Within DFT (r2SCAN), the Fe-Ir compound Fe3Ir8 in No. 12 ([001]–[010] shear strain: +1.12%) is found to have a density of states within about 0.4 eV of the Fermi level of 0.767 states/eV per atom, a spin polarisation near the Fermi level of 0.36 % and a largest spin moment on one atom of 3.197 μB.